First-principles data

We ran HSE06 on RuHf2N3 (Immm) and found that its density of states within about 0.2 eV of the Fermi level is 0.188 states/eV per atom, its shear modulus (Hill average) is 121.1 GPa, its Young's modulus (Hill average) is 318.3 GPa, its Poisson's ratio (Hill average) is 0.314, its longitudinal speed of sound in a polycrystal is 5.974 km/s and its transverse speed of sound in a polycrystal is 3.109 km/s. We ran LDA on In2Au2Sb (P-3m1) (ε_[11-20] = -4.5%, uniaxial) and found that its density of states within about 0.2 eV of the Fermi level is 0.378 states/eV per atom, its energy relative to the unstrained cell is 1.824 meV/atom and its uniaxial stress, positive in tension is -0.739 GPa. When YPtSn (P63mc) is calculated with optB86b-vdW, the density of states within about 0.2 eV of the Fermi level is 0.608 states/eV per atom. When HgGeSb2 (R-3m) is calculated with BEEF-vdW, the density of states within about 0.2 eV of the Fermi level is 0.588 states/eV per atom and the mean Fermi velocity is 8.635 10⁵ m/s. We ran r2SCAN+D3(BJ)+SOC on Sc3SbTe2 (Immm) and found that its density of states within about 0.2 eV of the Fermi level is 0.618 states/eV per atom. We ran HSE06 on V4Nb2N3 (C2) and found that its density of states within about 0.2 eV of the Fermi level is 0.349 states/eV per atom. We ran optPBE-vdW on Ti2WTa2C5 (P3m1) (fixed Ta2WMo2C5 cell) and found that its density of states within about 0.2 eV of the Fermi level is 0.613 states/eV per atom. When Zr5W (C2/m) is calculated with HISS, the density of states within about 0.2 eV of the Fermi level is 0.867 states/eV per atom. When Au5Ca (F-43m) is calculated with r2SCAN+rVV10, the density of states within about 0.2 eV of the Fermi level is 0.315 states/eV per atom. When PbNiZr2 (P21/m) (fixed Zr2NiGe cell) is calculated with r2SCAN, the density of states within about 0.2 eV of the Fermi level is 0.848 states/eV per atom. We ran LDA on Ga2In2Ca (P-3m1) and found that its density of states within about 0.2 eV of the Fermi level is 0.363 states/eV per atom. We ran HISS on Ti2MoNbC4 (P4mm) and found that its density of states within about 0.2 eV of the Fermi level is 0.233 states/eV per atom. We ran PBEsol on CuPtScMg (F-43m) and found that its density of states within about 0.2 eV of the Fermi level is 0.581 states/eV per atom, its mean Fermi velocity is 6.004 10⁵ m/s, its shear modulus (Hill average) is 41.46 GPa, its Young's modulus (Hill average) is 111.1 GPa, its elastic constant C11 is 145.5 GPa and its elastic constant C12 is 100.8 GPa. We ran r2SCAN+D3(BJ) on SnCuS3 (R-3) (under uniaxial strain of -2.25% in the [0001] direction, other dimensions fixed) and found that its density of states within about 0.2 eV of the Fermi level is 0.688 states/eV per atom. When Al2InZr (I-4m2) is calculated with SCAN, the density of states within about 0.2 eV of the Fermi level is 0.305 states/eV per atom and the mean Fermi velocity is 6.776 10⁵ m/s. We ran r2SCAN on cubic perovskite strontium ferrate(IV) (Pm-3m) (under uniaxial strain of +4.5% in the [001] direction, other dimensions fixed) and found that its density of states within about 0.2 eV of the Fermi level is 0.135 states/eV per atom, its spin polarisation near the Fermi level is 48.15 %, its largest spin moment on one atom is 3.364 μB, its energy relative to the unstrained cell is 16.09 meV/atom and its uniaxial stress, positive in tension is 9.812 GPa. As measured, unstrained SrFeO3 (cubic perovskite, Pm-3m) has an ordered moment of 2.7 μB (for Fe, 77 K, stoichiometric, helical order). We ran r2SCAN on IrCo4 (I4/m) and found that its density of states within about 0.2 eV of the Fermi level is 0.750 states/eV per atom, its spin polarisation near the Fermi level is -61.46 % and its largest spin moment on one atom is 2.017 μB. We ran vdW-DF3-opt1 on RuB2 (Pmmn) (+1% biaxial strain in the (100) plane, other dimensions held) and found that its density of states within about 0.2 eV of the Fermi level is 0.211 states/eV per atom, its energy relative to the unstrained cell is 4.002 meV/atom and its mean in-plane stress, positive in tension is 7.469 GPa. We ran PBEsol on CuPO2 (I-42d) (fixed CuBO2 cell) and found that its density of states within about 0.2 eV of the Fermi level is 0.362 states/eV per atom. We ran AM05 on CaGe (Cmcm) and found that its density of states within about 0.2 eV of the Fermi level is 0.456 states/eV per atom and its mean Fermi velocity is 4.070 10⁵ m/s. We ran r2SCAN+SOC on AuCdSr2 (Amm2) and found that its density of states within about 0.2 eV of the Fermi level is 0.657 states/eV per atom and its mean Fermi velocity is 4.187 10⁵ m/s. When AlTa8 (I4/mmm) (-0.5% (001) biaxial strain) is calculated with r2SCAN, the density of states within about 0.2 eV of the Fermi level is 0.934 states/eV per atom, the energy relative to the unstrained cell is 0.493 meV/atom and the mean in-plane stress, positive in tension is -1.089 GPa. When ZrY2N3 (P-3m1) is calculated with PBEsol+SOC, the density of states within about 0.2 eV of the Fermi level is 0.193 states/eV per atom. We ran PBEsol on MgAuCa2 (P4/mmm) (fixed Ca2AuAg cell) and found that its density of states within about 0.2 eV of the Fermi level is 0.759 states/eV per atom, its mean Fermi velocity is 4.839 10⁵ m/s, its Drude plasma energy (mean over directions) is 5.298 eV, its Drude plasma energy (in the basal plane) is 5.292 eV, its Drude plasma energy (along c) is 5.308 eV and its resistivity times mean free path, ρλ (mean over directions) is 11.18 10⁻¹⁶ Ω m². When GaCuNi2 (P4/mmm) is calculated with OFR2, the density of states within about 0.2 eV of the Fermi level is 0.327 states/eV per atom. When CuNb4Sc (P4/mmm) (fixed ScZr4Cu cell) is calculated with vdW-DF2, the density of states within about 0.2 eV of the Fermi level is 1.780 states/eV per atom. When AlGa2AsN2 (P3m1) is calculated with HSE06, the density of states within about 0.2 eV of the Fermi level is 0.091 states/eV per atom. When MoGe2C3 (P3m1) (fixed MoSi2C3 cell) is calculated with PBEsol, the density of states within about 0.2 eV of the Fermi level is 0.191 states/eV per atom. When MgNiY2 (P4/mmm) (fixed Y2NiZn cell) is calculated with LDA, the density of states within about 0.2 eV of the Fermi level is 0.701 states/eV per atom. We ran TM on TlCoCl3 (thallium cobalt trichloride) (P63/mmc) (-1.6% (10-10) biaxial strain) and found that its density of states within about 0.2 eV of the Fermi level is 0.344 states/eV per atom, its spin polarisation near the Fermi level is -4.42 % and its largest spin moment on one atom is 2.451 μB. When SnCSi (Imm2) (+2.4% (001) biaxial strain) is calculated with r2SCAN+SOC, the density of states within about 0.2 eV of the Fermi level is 0.141 states/eV per atom, the energy relative to the unstrained cell is 10.73 meV/atom and the mean in-plane stress, positive in tension is 4.096 GPa. We ran LDA on Ga4PBiSb2 (Pmm2) and found that its density of states within about 0.2 eV of the Fermi level is 0.031 states/eV per atom, its shear modulus (Hill average) is 34.65 GPa, its Young's modulus (Hill average) is 86.86 GPa, its Poisson's ratio (Hill average) is 0.253, its longitudinal speed of sound in a polycrystal is 4.164 km/s and its transverse speed of sound in a polycrystal is 2.393 km/s.